Computed values

1. O vacancy near the interface of HfO2/SiO2 on Si(001) (model 2), 1.6 Å into a-SiO2 from interface 3, where SiO2 meets HfO2 (second interface), neighbours: 1 Hf, 2 Si: TASK (remark: one site in one model; shallow levels aren't counted) stable charge across the gap of Si 0.00 e
2. SiO2 on Si(001) (model 3), Si dangling bond (backed by three Si, a centre of the Pb family) with Al in place of the Si near the interface, 0.9 Å into the Si from interface 1: DFT-HSE06 (remark: one site in one model; shallow levels aren't counted) stable charge across the gap of Si 0.00 e